Computed values

Crystal; Symmetry; Theory; Result
NaMoSbO5; P2_1/c; r2SCAN meta-GGA; "energy above the convex hull 0.0 meV atom⁻¹; energy of cohesion 4.90 eV per atom; calculated density 4.15 g/cm3; formation energy with SOC -1.961 eV per atom"
Tl2NpI2Br4; C2/m; r2SCAN+U; "energy above the convex hull 40 meV atom⁻¹; calculated density 5.77 g/cm3"
Sr2YPaP4; P2/m; r2SCAN+rVV10; "energy above the convex hull 8 meV atom⁻¹; energy of cohesion 5.21 eV per atom; calculated density 5.01 g/cm3; formation energy with SOC -1.555 eV per atom"
Y2H4Se; R-3m; r2SCAN meta-GGA; "energy above the convex hull 0.0 meV atom⁻¹; energy of cohesion 4.00 eV per atom; calculated density 4.92 g/cm3"
Rb2RuCl6; Fm-3m; r2SCAN+rVV10; "energy above the convex hull 0.0 meV atom⁻¹; energy of cohesion 3.38 eV per atom; calculated density 3.41 g/cm3"
ordered OsAs1.5P0.5; Pm; r2SCAN meta-GGA; "energy above the convex hull 11 meV atom⁻¹; energy of cohesion 5.06 eV per atom; calculated density 10.68 g/cm3; formation energy with SOC -0.339 eV per atom"
CsFe(HPO4)F2; C222_1; r2SCAN+U; "energy above the convex hull 0.0 meV atom⁻¹; calculated density 3.75 g/cm3"
C14H18Cl2CrN2; P-1; r2SCAN+rVV10; "energy above the convex hull 133 meV atom⁻¹; energy of cohesion 4.70 eV per atom; calculated density 1.55 g/cm3"